formula  case  theory  remark  longitudinal sound speed along c at open circuit [km/s]
B-substituted wurtzite GaN (4.17% cation-site substitution)  (0001) film, biaxial strain ε = +3%, one quasi-random cation arrangement in a Ga46B2N48 cell  LDA  not checked against measurements  7.89